xenotime-type gadolinium arsenate, +3.38% shear strain between [110] and [001] / DFT-r2SCAN / largest local spin magnetic moment μ_spin 6.934 μB / strain energy E_s 2.824 meV atom⁻¹ / shearing stress 1.974 GPa